Calculated properties

r2SCAN+rVV10 predicts that non-crystalline hafnium zirconium barium oxide (Hf0.73Zr0.16Ba0.11O1.89) (remark: a learned potential made the glass) has a mass per unit volume of 8.351 g/cc, an elastic modulus of 133 GPa, a mean number of nearest neighbours around a cation of 6.66, an average bond distance of 2.219 Å and a formation energy per atom of -3.69 eV per atom.